First-principles data

We ran DFT (r2SCAN) on Ba2NiAlN3 in P-1 and found that its volume is 20 Å³/atom.
We ran r²SCAN+rVV10 on Rh2Si2Se in P2_1 and found that its volume is 17 Å³/atom.
We ran r²SCAN+rVV10 on K2TeSe3 in P2_1/c and found that its volume is 35 Å³/atom.
We ran DFT (r2SCAN) on TiTaFe4Ge2 in P4/mmm and found that its volume is 13 Å³/atom.